Calculated properties

r2SCAN run on P substituting for Al at the Σ5 (310)[001] symmetric tilt grain boundary in θ-CuAl2, 2.2 solute atoms per nm² (remark: may include another fault beside the boundary) finished: nearest-neighbour P–Al spacing (minimum) = 2.44 angstrom, additional expansion perpendicular to the boundary plane vs. the clean boundary = 0.05 angstrom